Simulation summary

Q: What does PET-MAD-S 1.6 (machine-learned potential) give for ZrSiCSn (P3m1)?
A: The energy of formation is 0.5 eV per atom.

Task: estimate the PBE result for Y5VCu5 (Cmcm).
Answer: energy of formation -0.1 eV per atom